r²SCAN+rVV10 run on OH-covered a-SiO2 with 4.1 OH sites per nm², reaction (O)2Ta(NMe2)3* + H2O → (O)2Ta(NMe2)2(OH)* + HNMe2 (co-reactant's ligand exchange; following O-H* + Ta(NMe2)5 → O-Ta(NMe2)4* + HNMe2 and then O-H* + O-Ta(NMe2)4* → (O)2Ta(NMe2)3* + HNMe2; the grafted Ta is bonded to two O of the surface), slab area 1.45 nm² per cell (remark: one patch of a glass that a learned potential made) finished: TS bond length of the new H-N bond = 1.44 angstrom, TS bond length of the new Ta-O bond = 2.24 angstrom, saddle-point distance R(O···H) of the bond broken in the reaction = 1.11 angstrom, saddle-point distance R(Ta···N) of the bond broken in the reaction = 2.16 angstrom, lower limit for the imaginary reaction-coordinate frequency of the activated complex = 492 cm⁻¹
r²SCAN+rVV10 run on amorphous Ta2O5 with 4.7×10¹⁴ OH/cm², reaction O-H* + O-Zr(C5H5)(NMe2)2* → (O)2Zr(C5H5)(NMe2)* + HNMe2 (later ligand exchange; following O-H* + ZrCp(NMe2)3 → O-Zr(C5H5)(NMe2)2* + HNMe2; the grafted Zr is bonded to one O of the surface; one surface proton has also moved), periodic surface cell, 1.27 nm² (remark: one patch of a glass that a learned potential made; the saddle covers only a later part of the step; the saddle may be that of another motion; the starting surface has a lower form) finished: d(H–N) at the TS (bond formed) = 1.03 angstrom, d(Zr–O) at the TS (bond formed) = 3.28 angstrom, transition-state interatomic distance of the O–H bond broken in the reaction = 1.98 angstrom, transition-state interatomic distance of the Zr–N bond broken in the reaction = 2.35 angstrom, lower bound on the size of the imaginary frequency along the reaction coordinate at the TS = 37 cm⁻¹